First-principles data

Crystal; Space group; System; Functional; Volume [Å³/atom]
Ni4Pd2Pt3Fe3; Pmm2; -; GGA-PBE; 13.3
TaGe; F-43m; -; r²SCAN; 24.6
AlGa2As3; Imm2; -; GFN1-xTB (tight binding); 23.2
WMoSi4; C2/m; +1% uniaxial strain along [100]; PET-OMat-S (machine-learned potential); 13.7